DFT results

According to PBEsol + dilute-defect thermodynamics, Ni5Al3 (Cmmm) (0.2 at.% excess Al, with the a axis shorter than b) (remark: the same calculation in r2SCAN missed its lab check on diffusion in compounds) has an effective activation energy of Al vacancy diffusion along the c axis at 300 °C (formation + migration) of 3.15 eV, an effective activation energy of Ni vacancy diffusion along the c axis at 300 °C (formation + migration) of 2.76 eV, an effective activation energy for diffusion along c via the Al antisite-vacancy pair at 300 °C (formation + migration) of 2.70 eV and an Ea,eff for Ni_i-mediated diffusion along [001] at 300 °C (formation + migration) of 4.31 eV. According to r2SCAN + dilute-defect thermodynamics, YAl₃ (P6₃/mmc, No. 194) (off-stoichiometric, +0.2 at.% Y) (remark: this method missed its lab check on diffusion in compounds) has an effective activation energy of Al vacancy diffusion along the c axis at 300 °C (formation + migration) of 1.80 eV, an effective activation energy for diffusion along c via the Al antisite-vacancy pair at 300 °C (formation + migration) of 11.51 eV, an effective activation energy for diffusion along c via the Y antisite-vacancy pair at 300 °C (formation + migration) of 1.49 eV and an Ea,eff for Al_i-mediated diffusion along [001] at 300 °C (formation + migration) of 4.40 eV.